crystal, symmetry, case, method, result
ordered In₀.₅Ga₀.₅Se₀.₅Te₀.₅, "R3m, #160", ε_biax = -2% in the (0001) plane, PBE+D3(BJ), volume per atom 28.9 A^3/atom
NbBiSr₂O₆, "Pmm2, #25", -, DFT-HSE06, calculated band gap Eg 2.27 eV